Computed values

Q: What does LDA give for Co1 Ti1 (space group No. 221) (remark: not the ground state)?
A: The D(E) averaged from about 0.2 eV below to about 0.2 eV above E$_{F}$ is 1.321 states/eV per atom, the Fermi velocity averaged over the Fermi surface is 3.271 10⁵ m/s and the highest spin magnetic moment among all atomic sites is 0.000 Bohr magnetons.

Task: estimate the PBEsol result for an isolated sheet of Ge2 Sb1 Sc1 Se5 (biaxially strained in plane by +1%) (remark: doubtful).
Answer: m$_{h}$* (harmonic average over directions) 0.281 m0